First-principles data

tetragonal LaPd$_2$BiSb [P4/nmm] was studied in r2SCAN meta-GGA, where its CIELAB lightness L* equals 75, its a* (CIELAB colour) equals -3, its yellowness (b*) equals 3 and its chroma C* equals 4. Within r2SCAN meta-GGA, Ca2ZrRh4As3 [P-4m2] is found to have a CIELAB lightness L* of 74, an a* (CIELAB colour) of 3, a yellowness (b*) of 0.00 and a chroma C* of 3.